orthorhombic Ca$_{2}$Ge (011) deposited on tetragonal CuGaS$_{2}$ (110) was studied in r2SCAN+rVV10, where its ideal work of separation equals 1.36 J/m^2, its shortest nearest-neighbor distance across the interface equals 2.39 angstrom and its interface dipole potential equals -1.87 eV.
L12 NbRh$_{3}$ (100) deposited on monoclinic As$_{2}$Te$_{3}$ (001) was studied in r2SCAN+rVV10 (remark: this method failed a lab check: work of separation), where its ideal work of separation equals 3.20 J/m^2.
rhombohedral Ti$_{8}$C$_{5}$ (01-12) deposited on B1 MgO (100) was studied in r2SCAN+rVV10 (remark: this method failed a lab check: work of separation), where its ideal work of separation equals 2.43 J/m^2.
hexagonal Zr (0001) deposited on cubic NiMnSb (111) was studied in r2SCAN+rVV10, where its ideal work of separation equals 3.33 J/m^2, its shortest nearest-neighbor distance across the interface equals 2.54 angstrom and its work function difference (Zr minus NiMnSb) equals 0.61 eV.
P-62m TaN(10-11) on Cmce BaSiN2(010) was studied in r2SCAN+rVV10 (remark: this method failed a lab check: work of separation), where its ideal work of separation equals 0.66 J/m^2.
rhombohedral Sb$_{2}$Te$_{3}$ (0001) deposited on α-SrBr$_{2}$ (110) was studied in r2SCAN+rVV10, where its ideal work of separation equals 0.23 J/m^2, its shortest nearest-neighbor distance across the interface equals 3.50 angstrom and its interface dipole potential equals -0.24 eV.
tetragonal RuIn$_{3}$ (001) deposited on ferroelectric orthorhombic HfO$_{2}$ (100) was studied in r2SCAN+rVV10, where its ideal work of separation equals 0.66 J/m^2, its shortest nearest-neighbor distance across the interface equals 2.25 angstrom and its interface dipole potential equals 0.00 eV.
Within r2SCAN+rVV10, hexagonal BN (0001) deposited on cubic ZnTe (110) is found to have an ideal work of separation of 0.22 J/m^2, a shortest nearest-neighbor distance across the interface of 3.63 angstrom and an interface dipole potential of -0.16 eV.
bilayer NiTe was studied in r2SCAN+rVV10 (remark: this method failed a lab check: work of separation), where its W$_{sep}$ equals 0.603 J/m^2.
Within r2SCAN+rVV10, K (110)/RuB$_{2}$ (210) is found to have an ideal work of separation of 1.46 J/m^2, a work of adhesion (lesser of the work of separation and twice the metal surface energy) of 0.26 J/m^2, a wetting angle of 0 deg and an interfacial distance of 1.62 angstrom.
Within r2SCAN+rVV10, β-Ta$_{2}$N (0001) deposited on cubic InSb (111)A (remark: this method failed a lab check: work of separation) is found to have an ideal work of separation of 2.87 J/m^2.
Within r2SCAN+rVV10, chalcopyrite MgGeAs$_{2}$ (100) deposited on chalcopyrite MgGeP$_{2}$ (100), fit 3 is found to have a work of separation W$_{sep}$ of 2.02 J/m^2, a distance between the closest film and substrate atoms of 2.33 angstrom and an interface dipole energy of -0.01 eV.
Sb (0001)/LaScO$_{3}$ (001) was studied in r2SCAN+rVV10 (remark: this method failed a lab check: a work of adhesion's change between two substrates), where its ideal work of separation equals 0.38 J/m^2 and its work of adhesion (lesser of the work of separation and twice the metal surface energy) equals 0.38 J/m^2.
cubic MgAl$_{2}$O$_{4}$ (110) deposited on cubic Ge (110) was studied in r2SCAN+rVV10, where its ideal work of separation equals 1.10 J/m^2, its shortest nearest-neighbor distance across the interface equals 1.94 angstrom and its interface dipole potential equals -1.36 eV.
rhombohedral Bi$_{3}$Se$_{4}$ (0001) deposited on cubic FeNi$_{3}$ (111) was studied in r2SCAN+rVV10, where its ideal work of separation equals 1.93 J/m^2, its shortest nearest-neighbor distance across the interface equals 2.31 angstrom and its work function difference (Bi$_{3}$Se$_{4}$ minus FeNi$_{3}$) equals -0.47 eV.
Fm-3m PtIn2(111) on P63/mcm Zr5Ge3(0001) was studied in r2SCAN+rVV10, where its ideal work of separation equals 3.19 J/m^2, its shortest nearest-neighbor distance across the interface equals 2.79 angstrom and its work function difference (PtIn$_{2}$ minus Zr$_{5}$Ge$_{3}$) equals 1.18 eV.